DFT results

When a β-Ga2O3(100) slab (6.0 Å film) is calculated with PBEsol, the γ_surf is 0.56 J/m^2.